HSE12+SOC predicts that B2 AuMg in Pm3̄m (biaxially strained by +2.25% in the (001) plane, cell otherwise fixed) has an electronic density of states near the Fermi level (within about 0.2 eV) of 0.246 states/eV per atom, an average Fermi velocity of 15.36 10⁵ m/s, an energy difference ΔE with respect to the unstrained lattice of 9.830 meV per atom and a mean in-plane stress σ∥ (positive = tensile) of 3.963 GPa.
GGA-PBEsol gives γ-FeSi₂ (ε_biax = +3.6% in the (001) plane) an electronic density of states near the Fermi level (within about 0.2 eV) of 0.842 states/eV per atom, an average Fermi velocity of 4.121 10⁵ m/s, an energy difference ΔE with respect to the unstrained lattice of 15.27 meV per atom and a mean in-plane stress σ∥ (positive = tensile) of 6.410 GPa.